DFT results

| compound | symmetry | system | method | remark | result |
|---|---|---|---|---|---|
| Na3RbF4 | Pm-3m | - | PBEsol | - | GH 21.75 GPa; Hill-averaged Young's modulus 55.05 GPa; highest Gamma-point phonon wavenumber of the calculated cell 352.9 cm^-1; Poisson's ratio (Hill) 0.265; polycrystalline P-wave velocity 4.762 km/s; isotropic aggregate VS 2.692 km/s |
| NbW3Se3S5 | Pm | - | r2SCAN | doubtful: it includes the strain energy of another functional's geometry | alloy formation enthalpy from the Pm parent compounds NbW3Se8 and NbW3S8 -3.115 meV atom⁻¹ |
| Sc2YN3 | P-3m1 | (10-10) face, 5.6 Å thick film | PBEsol | - | E_surf 3.14 J/m² |
| InGaAsSb | P3m1 | (11-20) surface, 6.6 Å film | PET-OMat-S (machine-learned potential) | - | E_surf 0.29 J/m² |
| MgAg2 | Immm | - | PBE+SOC | doubtful: it includes the strain energy of another functional's geometry | ΔEf -0.14 eV per atom |
| V2CN | P4/mmm | (110) face, 4.1 Å thick film | PBEsol | - | electronic DOS in a window of about ±0.2 eV centered on the Fermi energy 1.030 states/eV per atom |
| NiCuAl | P3m1 | - | PBE | - | lowest optical phonon frequency at Γ (imaginary shown as negative) 104.8 cm^-1 |
| SnSi9Ge2 | Fmm2 | - | r2SCAN | - | directionally averaged hole effective mass (harmonic mean) 0.241 m_0; GH 46.21 GPa; Hill-averaged Young's modulus 115.9 GPa; highest Gamma-point phonon wavenumber of the calculated cell 499.7 cm^-1; alloy formation enthalpy from the Fmm2 parent compounds SnSi3 and Si3Ge 3.578 meV atom⁻¹; Poisson's ratio (Hill) 0.254 |